Calculated properties

| Formula | Space group | Method | DOS(EF) [per eV per atom] |
|---|---|---|---|
| IrMg2O8Pt | Cmmm | r2SCAN | 0.35 |